1. hexagonal Ba1 Bi1 K1 in #189: hybrid DFT (HSE06) theoretical lowest direct bandgap 0.78 eV
2. triclinic Br4 Cs4 I1 Tl1 in #2: DFT (PBE) magnetization M 0.00 Bohr magnetons per atom
3. orthorhombic dilithium metasilicate in #36: DFT (r2SCAN) electronic part of the relative permittivity at the r²SCAN level 2.55
4. LiFeO2 in C2/c: DFT (r2SCAN) theoretical lowest direct bandgap 1.53 eV
5. rhombohedral Ba3 Ge2 O4 Te3 in #160: HSEsol formation energy from the elements -1.96 eV atom⁻¹
6. KCuMnS2 in Imma: DFT (PBE) formation energy from the elements -0.76 eV atom⁻¹
7. orthorhombic Co2 Ni1 in #71: DFT (r2SCAN) magnetization M 1.45 Bohr magnetons per atom
8. orthorhombic Ga1 Li1 O6 Si2 in #72: DFT (r2SCAN) mass density 2.88 g/cm³, cohesive energy Ec 5.78 eV atom⁻¹
9. tetragonal Cs3 P7 in #76: r2SCAN, Reuss's bound at 300 K r2SCAN Reuss-averaged bulk modulus at 300 K 10 GPa
10. Li2SiS3 in Cmc21: DD-r2SCANH DD-r2SCANH minimum direct gap minus fundamental gap 0.23 eV
11. tetragonal Ba2 Se6 Th1 in #141: hybrid DFT (HSE06) theoretical lowest direct bandgap 1.10 eV
12. CaFeF5 in C2/c, compare: mixture: PBEsol against the same mixture E(compound) − E(competing-phase mixture) in PBEsol 20 meV atom⁻¹